First-principles data

DFT (PBEsol) run on orthorhombic Ru5Co (space group Cmmm) finished: calculated VBM–CBM gap = 0.00 eV